First-principles data

r2SCAN+D4 gives BiCu$_{2}$SbS$_{4}$ in Pmc2$_{1}$ a volume of 21 Å3/atom.

RPBE predicts that the (101) facet of TiCoGe in Pnma (slab: large) has a ΔE_H (RPBE) of -0.83 eV, a ΔE_N (RPBE) of -1.38 eV and a RPBE adsorption energy difference E$_{ads}$(H) − E$_{ads}$(N) of 0.55 eV.

HSEsol predicts that AgIn$_{26}$As$_{26}$I in R3m has a formation energy per atom of -0.3 eV/atom.

DFT-r2SCAN gives Li$_{6}$Ba$_{8}$Mg$_{2}$NF$_{23}$ in Immm a formation energy per atom of -3.7 eV/atom.